At the SCAN level, Ga2In2TeSeS2 [Cm, No. 8] (remark: doubtful: it includes the strain energy of another functional's geometry) shows an energy of mixing ΔE_mix (reference states: Ga4TeSeS2 and In4TeSeS2, both in space group Cm) of 10.68 meV atom⁻¹.